{"formula": "orthorhombic Ni3S8Ta2", "sg": "No. 55", "case": "Ni_Ta defect", "xc": "r²SCAN with HSE06 band edges", "zero-phonon line (ZPL) for electron capture at q = +1 [eV]": 0.80, "structural relaxation energy after a defect of charge +1 captures an electron [eV]": 0.39, "mean energy of the phonons coupled to electron capture by a center of charge +1 [meV]": 7, "lower bound on the electron–phonon coupling strength (Huang–Rhys S) for electron capture at defect charge +1": 53.1, "classical barrier for electron capture by multiphonon emission at a center of charge +1 [eV]": 0.11, "emission maximum assuming radiative electron capture by a center of charge +1 [eV]": 0.41}